1. SbCl3 (P-31m): HSEsol computed band gap 3.2 eV
2. Zn2Ga3AlO8 (R-3m): PBEsol lowest optical phonon at the zone centre (negative if imaginary) 126.5 cm⁻¹
3. NbMo6 (R-3m), biaxial ε∥ = -1.2%, (0001) plane: PBEsol density of states within about 0.2 eV of the Fermi level 0.511 states/eV per atom, energy relative to the unstrained cell 5.798 meV/atom, mean in-plane stress, positive in tension -4.862 GPa
4. SnTa2Te5Se (Cm): rVV10 computed band gap 0.0 eV
5. YbPd2Pt (P4/mmm), +1.6% biaxial (001) strain at constant perpendicular cell length: HSE06 (remark: doubtful: the average over energy may be far from the value at the Fermi level itself, and can even change the other way) density of states within about 0.2 eV of the Fermi level 1.136 states/eV per atom
6. MgCd4S3Te2 (R3m), under uniaxial strain of +1.5% in the [0001] direction: HSE06 lattice constant a 4.310 Å, lattice constant c 54.12 Å, density 4.722 g/cm³, mean distance to the nearest neighbour 2.622 Å, shortest distance from S to its first shell of neighbours 2.550 Å, longest distance from S to its first shell of neighbours 2.611 Å
7. NiAg8In5 (Amm2), biaxial ε∥ = -1.5%, (001) plane: PET-OMAD-S (machine-learned potential) energy relative to the unstrained cell 3.028 meV/atom, mean in-plane stress, positive in tension -1.911 GPa
8. CaPdPO6 (P312): TM formation energy -1.7 eV per atom
9. PbGe2Br6 (C2/m): vdW-DF-cx (remark: doubtful: the cells may differ in a second way, such as a distortion that only some of them made, so their differences needn't come from the stated change) computed smallest direct gap 3.301 eV
10. MgNbCu2 (Fm-3m): r2SCAN Poisson's ratio (Hill average) 0.305, longitudinal speed of sound in a polycrystal 5.553 km/s, transverse speed of sound in a polycrystal 2.938 km/s, elastic Debye temperature 398.6 K
11. NiCu6 (R-3m): GFN1-xTB (tight binding) volume 14 Å³ per atom
12. La4FeCuCo2Ge8 (Cm), biaxial ε∥ = -4.5%, (001) plane: PBEsol volume 18 Å³ per atom
13. Fe3Cu (Pm-3m): WC magnetic moment 1.5 μB per atom
14. ZnGeO3 ilmenite, [1-100], [0001] shear strain component = +1.5%: PBEsol computed smallest direct gap 2.490 eV
15. In2B2N3P (Imm2): PET-OMat-S (machine-learned potential) formation energy 0.1 eV per atom
16. Sn2Zn2TeSSe2 (P3m1), under 2 GPa pressure: r2SCAN+rVV10 change in volume -5.958 %
17. WNi7 (I4/mmm): vdW-DF-C09 computed band gap 0.0 eV
18. Hg2Zn5Te7 (I-4m2): SCAN+rVV10 electron effective mass 0.06 electron masses
19. AlCu7 (P2/m): PBEsol density of states within about 0.2 eV of the Fermi level 0.285 states/eV per atom
20. SrMgPd2Cd (I-4m2): PET-MAD-S 1.6 (machine-learned potential) (remark: without LO-TO splitting) highest zone-center phonon 229 cm⁻¹
21. Hg3Ni4Si (P4/mmm), at 9 GPa: GAM volume 14 Å³ per atom
22. Ga4B3As7 (R3m): PET-OMAD-S+D3(BJ) (machine-learned potential) (remark: without LO-TO splitting) highest zone-center phonon 635 cm⁻¹
23. NbSn2Se2S4 (C2/m), biaxial ε∥ = +1.5%, (001) plane: HSE06+D3(BJ) density of states within about 0.2 eV of the Fermi level 0.168 states/eV per atom, energy relative to the unstrained cell 3.268 meV/atom, mean in-plane stress, positive in tension 1.468 GPa
24. Li2PtH6 (Fm-3m), -1% uniaxial strain along [110]: vdW-DF-C09 energy relative to the unstrained cell 0.181 meV/atom, uniaxial stress, positive in tension -0.763 GPa
25. TaNbAsN (Cm): PET-MAD-S 1.6 (machine-learned potential) formation energy -0.8 eV per atom
26. VMoNi8 (P4/m): SevenNet-0 (machine-learned potential) formation energy -0.2 eV per atom
27. Au2In2Sb (P-3m1), biaxial ε∥ = +1%, (0001) plane: PBEsol energy relative to the unstrained cell 0.902 meV/atom, mean in-plane stress, positive in tension 0.544 GPa
28. BaSrRhH5 (Imm2), under uniaxial strain of -2.4% in the [100] direction: PBEsol energy relative to the unstrained cell 1.572 meV/atom, uniaxial stress, positive in tension -1.222 GPa
29. MoRuCoAl9 (R3): PBEsol lattice constant a 4.855 Å, lattice constant c 25.38 Å, density 4.796 g/cm³, mean distance to the nearest neighbour 2.584 Å
30. RbNa2ReO4 (I-4): HSE06 volume 17 Å³ per atom
31. La6IrO12 (R-3), biaxial ε∥ = +1%, (0001) plane: mBEEF largest spin moment on one atom 1.582 μB
32. Ti3Cu4SiGe (P-62c): r2SCAN formation energy -0.4 eV per atom